First-principles data

r²SCAN molecular dynamics predicts that the Si recoil in N2OSi2 (sinoite structure, axes c < b < a, bonded to 3 N and 1 O, 200-atom cell at 0 K, kicked along [0.15 0.22 -1], 48° from pointing at a bonded neighbour, on a line that passes 0.8 Å from the N atom 3.1 Å ahead, one trajectory after a recoil of 61.6 eV) has an excess potential energy over the defect-free crystal at t = 37.16 fs of 38.29 eV, an excess potential energy over the defect-free crystal at t = 54.68 fs of 46.95 eV, an excess potential energy over the defect-free crystal at t = 83.12 fs of 41.91 eV, an excess potential energy over the defect-free crystal at t = 123.6 fs of 35.35 eV, an excess potential energy over the defect-free crystal at t = 183.64 fs of 33.70 eV and an excess potential energy over the defect-free crystal at t = 275.7 fs of 31.72 eV. r²SCAN molecular dynamics gives the P recoil in InP in F-43m (bonded to 4 In, 144-atom cell at 0 K, kicked along [0.17 -1 0.01], 48° from pointing at a bonded neighbour, on a line that passes 1.7 Å from the In atom 4.6 Å ahead, one trajectory after a recoil of 15.7 eV) an excess potential energy over the defect-free crystal at t = 38.35 fs of 8.38 eV, an excess potential energy over the defect-free crystal at t = 59 fs of 8.84 eV, an excess potential energy over the defect-free crystal at t = 86.68 fs of 9.81 eV, an excess potential energy over the defect-free crystal at t = 129.85 fs of 11.92 eV, an excess potential energy over the defect-free crystal at t = 193.33 fs of 12.16 eV and an excess potential energy over the defect-free crystal at t = 291.57 fs of 10.00 eV.